Compound & Case & Functional & Remark & Result \\
\hline
low-cristobalite SiO2(101) carrying 4.9 single (Q³) SiOH groups per 100 Å² & reaction O-H* + AlH3(NMe3) → O-AlH2(NMe3)* + H2 (first ligand exchange), 1.63 nm² cell & HSE06-D3(BJ)//r2SCAN+rVV10 with a ωB97M-V cluster correction & not checked against measurements & reactant adsorption energy (negative if bound) -0.78 eV; ΔE from infinitely separated reactants to infinitely separated products -2.03 eV; energy of reaction with all products still adsorbed, relative to the isolated reactants -2.12 eV; E_des of the gas-phase product 0.08 eV \\
Si(100)(2×1)-Cl, one Cl atop each dimer atom & etch step (*Si)SiCl3 + Br(g) → *Si• + SiBrCl3(g) (Br• breaking the last Si-Si back bond; once the site has reacted with 2 Cl2), 1.18 nm² cell & HSE06-D3(BJ)//r2SCAN+rVV10 & not checked against measurements; includes the strain of a crowded layer; without the halogen atom's spin-orbit coupling & adsorption energy before reaction (negative if bound) -0.25 eV; ΔEr from isolated reactants to desorbed products -3.57 eV \\